Simulation summary

r2SCAN meta-GGA run on Nb2WCrN2 (P4mm), neutral niobium antisite on the tungsten site, 24-site supercell, all Δμ = 0 relative to the elemental phases finished: E_f = -0.2 eV
SevenNet-0 (machine-learned potential) run on In3P2As (I-4m2), neutral missing arsenic atom, 30-site supercell, all Δμ = 0 relative to the elemental phases finished: E_f = 1.6 eV
PBE+D3(BJ) run on Al6P5N (P31m), neutral missing phosphorus atom (site 1 of 2), 36-site supercell, all Δμ = 0 relative to the elemental phases (remark: doubtful: it includes the strain energy of another functional's geometry) finished: E_f = 3.7 eV
MACE-MPA-0 (machine-learned potential) run on Ba2PCl (R-3m), neutral missing phosphorus atom, 28-site supercell, all Δμ = 0 relative to the elemental phases finished: E_f = 3.2 eV
DFT (PBEsol) run on Pb2Sn2S3Se (P1), neutral missing lead atom (next to 5 S and 1 Se), 32-site supercell, all Δμ = 0 relative to the elemental phases finished: E_f = 1.2 eV
r2SCAN+D3(BJ) run on ZrTe5 (Cmcm), neutral missing zirconium atom, 36-atom supercell, Te-rich conditions (remark: doubtful) finished: E_f = 1.6 eV
revTPSS run on Ga4Al2As5N (Pm), neutral arsenic antisite on the gallium site (site 1 of 4), 24-site supercell, all Δμ = 0 relative to the elemental phases (remark: doubtful: it includes the strain energy of another functional's geometry) finished: E_f = 1.5 eV
DFT (PBE) run on Sn2Si4CGe5 (P1), neutral missing germanium atom (site 2 of 5), 24-site supercell, all Δμ = 0 relative to the elemental phases (remark: doubtful) finished: E_f = 1.2 eV
PET-OMAD-S (machine-learned potential) run on L12 PtAu3 (Pm-3m), neutral missing gold atom, 32-atom supercell, Pt-rich conditions finished: E_f = 1.0 eV
DFT (PBE) run on WGeSi (Fmm2), neutral silicon antisite on the germanium site (next to 1 Ge, 4 Si and 5 W), 27-site supercell, all Δμ = 0 relative to the elemental phases finished: E_f = -0.6 eV
SevenNet-0+D3(BJ) (machine-learned potential) run on WMoS2Te2 (P3m1), neutral Mo vacancy, 24-atom cell, from the pure elements finished: E_f = 2.9 eV
PET-OMat-S (machine-learned potential) run on TiNbSi4 (Amm2), neutral missing silicon atom (site 2 of 4), 30-site supercell, all Δμ = 0 relative to the elemental phases finished: E_f = 0.3 eV
PET-OMat-S (machine-learned potential) run on TaWN2 (Pmm2), neutral missing tantalum atom, 32-site supercell, all Δμ = 0 relative to the elemental phases finished: E_f = 0.7 eV
MACE-MPA-0 (machine-learned potential) run on half-Heusler TiPtSn (F-43m), neutral Pt vacancy, 24-atom cell, from the pure elements finished: E_f = 3.5 eV
PBE+D3(BJ) run on ScCl3 (R-3), neutral missing scandium atom, biaxially strained by +1.5% in the (0001) plane, supercell of 32 atoms, chlorine-rich finished: E_f = 2.4 eV
MACE-MPA-0 (machine-learned potential) run on RuCoNiAl (F-43m), neutral missing aluminum atom, 32-site supercell, all Δμ = 0 relative to the elemental phases finished: E_f = 3.1 eV
DFT-LDA run on ordered Sn0.1Si0.9 (Cm), neutral tin antisite on the silicon site (site 1 of 9), 30-atom supercell, Si-rich conditions (remark: doubtful: it includes the strain energy of another functional's geometry) finished: E_f = -0.6 eV
DFT (PBE) run on Mg5Hg3 (P63/mcm), neutral Mg vacancy (8-fold site), 32-atom cell, Hg-rich (remark: doubtful) finished: E_f = 0.5 eV
PET-OMat-S (machine-learned potential) run on WMo3Te8 (Pmm2), neutral H interstitial, 24-atom cell, from the pure elements (remark: doubtful: it includes the strain energy of another functional's geometry) finished: E_f = 0.3 eV
PET-OMAD-S (machine-learned potential) run on HfTiSn2S8 (P3m1), neutral sulfur antisite on the tin site (site 2 of 2), 36-site supercell, all Δμ = 0 relative to the elemental phases (remark: doubtful: it includes the strain energy of another functional's geometry) finished: E_f = 2.5 eV
r2SCAN meta-GGA run on YSi2TaO8 (I-4m2), neutral missing silicon atom (site 1 of 2), 36-site supercell, all Δμ = 0 relative to the elemental phases finished: E_f = 11.7 eV
DFT-LDA run on In3GaTe2Se2 (P3m1), neutral Se vacancy (next to 3 In), 32-atom cell, from the pure elements (remark: doubtful: it includes the strain energy of another functional's geometry) finished: E_f = 2.7 eV
PET-OMat-S (machine-learned potential) run on SnGe (P21/m), neutral Ge vacancy (next to 4 Sn), 24-atom cell, Sn-rich finished: E_f = 1.3 eV
DFT (PBE) run on TaSe2 (P63/mmc), neutral missing tantalum atom, 24-atom supercell, Se-rich conditions (remark: doubtful: it includes the strain energy of another functional's geometry) finished: E_f = 1.4 eV
PET-OMAD-S (machine-learned potential) run on Sn2Si3Ge5 (Cm), neutral Si-on-Sn antisite (next to 4 Ge), 30-atom cell, from the pure elements finished: E_f = -0.2 eV
r2SCAN meta-GGA run on NiO (R-3m), neutral interstitial fluorine atom, 28-atom supercell, Ni-rich conditions (remark: doubtful: it includes the strain energy of another functional's geometry) finished: E_f = 3.1 eV
MACE-MPA-0 (machine-learned potential) run on GeSi5N8 (I-4), neutral Ge-on-Si antisite (site 2 of 2), 28-atom cell, from the pure elements finished: E_f = 2.5 eV
PET-OMat-S (machine-learned potential) run on Ga3AsSb2 (P3m1), neutral Sb vacancy (site 1 of 2), 24-atom cell, from the pure elements finished: E_f = 2.4 eV
PBE+D3(BJ) run on Al8P3As5 (Cm), neutral As-on-P antisite (site 2 of 3), 32-atom cell, from the pure elements (remark: doubtful: it includes the strain energy of another functional's geometry) finished: E_f = 0.2 eV
MACE-MPA-0 (machine-learned potential) run on YScAlN3 (C2/m), neutral missing scandium atom (site 1 of 2), 36-site supercell, all Δμ = 0 relative to the elemental phases finished: E_f = 6.2 eV
r2SCAN meta-GGA run on GaAs, neutral arsenic antisite on the gallium site, 32-atom supercell, As-rich conditions (remark: doubtful: it includes the strain energy of another functional's geometry) finished: E_f = 1.4 eV
DFT (PBE) run on K2RuMoO6 (P4/mmm), neutral interstitial hydrogen atom, 30-site supercell, all Δμ = 0 relative to the elemental phases finished: E_f = -0.1 eV